Simulation summary

Calculations on monoclinic Al2Se3 (Cc, no. 9) (+1% biaxial strain in the (001) plane) with PBEsol+D3(BJ) yield a strain energy of 1.178 meV atom⁻¹ and an avg. in-plane stress (+ = tension) of 0.818 GPa.
Calculations on monoclinic RbTaSCl4 (C2, no. 5) with vdW-DF3-opt2 yield a calculated band-gap energy of 2.25 eV.
Calculations on rhombohedral Zr2Ir3Cd2 (R-3m, no. 166) (-1.2% uniaxial strain along [1-100]) with PET-OMat-S (machine-learned potential) yield an atomic volume of 19.2 Å³ per atom.
Calculations on tetragonal BaAuSn2Ge (I4mm, no. 107) with DFT-PBEsol yield a K0 of 63 GPa.